According to HSE06 (partly with r2SCAN force constants) + T-matrix and Boltzmann transport, Sn on Si's site in 3C-SiC (F-43m) (neutral, 1e20 defects/cm³, 300 K, relaxation-time approximation) (remark: the same calculation in r2SCAN missed its lab check; may not be converged in the phonon mesh; from a small supercell, whose images affect the defect strongly) has a ν at 50% cumulative κ_L of 2.8 THz and a cutoff phonon mean free path for 50% accumulation of κ_lat of 560 nm.